With PBEsol on r2SCAN+rVV10 geometries, we obtain for perovskite BaTiO3 with 1 Y substituting for Ti and 1 H interstitial per 8 formula units (lowest-energy configuration found, zero stress, space group P1, pseudocubic axes with a ≤ b ≤ c) (remark: not checked against measurements) a mean Born effective charge of H along a of 0.41 e, a mean Born effective charge of H along b of 0.94 e and a mean Born effective charge of H along c of 0.39 e.